{"compound": "hexagonal Y-Au-Al compound Y3Au2Al3", "space_group": "P-62m", "system": "platinum at the gold position (Pt_Au), dopant: Pt, 16.7%", "method": "r²SCAN", "near-Fermi-level density of states (DOS, window half-width ≈ 0.4 eV) [states/eV per atom]": 0.577}
{"compound": "triclinic SiAsS", "space_group": "P-1", "system": "2D sheet, thickness of 4 layers", "method": "revTPSS", "remark": "doubtful: the cell may not be fully relaxed", "hole effective mass (harmonic mean over directions) [m_e]": 1.660}
{"compound": "alpha-magnesium sesquicarbide", "system": "rhenium at the magnesium position (Re_Mg), dopant: Re, 4.17%", "method": "r2SCAN+D3(BJ)", "calculated maximum bandgap in the neighbourhood of the Fermi energy [eV]": 0.450, "calculated HOMO-LUMO energy gap ΔE_HL [eV]": 0.450}
{"compound": "monoclinic Bi2Sb2S3Te3", "space_group": "Pm", "system": "2D sheet, thickness of 2 layers", "method": "TASK", "remark": "doubtful", "conduction band minimum below the vacuum level [eV]": 4.09}
{"compound": "monoclinic CuInSTe", "space_group": "Cc", "method": "r2SCAN+rVV10", "electron effective mass [m_e]": 0.07}
{"compound": "Hf4CN", "space_group": "I41md", "system": "(100) surface, 7.5 Å film", "method": "r²SCAN", "near-Fermi-level density of states (DOS, window half-width ≈ 0.2 eV) [states/eV per atom]": 0.638}
{"compound": "monoclinic Hf4TaNb3N8 (hafnium tantalum niobium nitride)", "space_group": "Pm", "method": "WC", "near-Fermi-level density of states (DOS, window half-width ≈ 0.4 eV) [states/eV per atom]": 0.274}
{"compound": "sillimanite (Al2SiO5)", "space_group": "Pnma", "system": "Fe substituting for Al (6-fold site), 1 in 8", "method": "PBEsol+DMFT", "largest lasting magnetic moment of any d shell in the paramagnetic regime [Bohr magnetons]": 4.717, "max. d-shell μ_inst [Bohr magnetons]": 4.743}